| Formula | Case | Functional | Remark | Binding energy of the Ir 4f7/2 photoemission line (zero at the Fermi level, calibrated using one measured line) [eV] | Ir 4f7/2 binding energy shift relative to the substrate peak [eV] | Ir 4f7/2 BE shift from the substrate line (initial-state part only) [eV] | Core-hole screening contribution to the Ir 4f7/2 BE shift relative to the substrate signal [eV] |
|---|---|---|---|---|---|---|---|
| p(2×2)-O/Ir(111) (0.25 ML, fcc hollow) | surface Ir atom (bonded to H and 9 Ir; 1.2 Å below the adsorbate-free surface's top heavy atom) beside reacted AlH3(NMe3) (split into C3H11AlN (on Ir and O) and H (on Ir)), surface coverage 0.98 nm⁻² | r²SCAN ΔSCF on r²SCAN+rVV10 geometries | its lab check passed, but had no case like this; other products may be lower | 60.44 | -0.37 | -0.53 | 0.16 |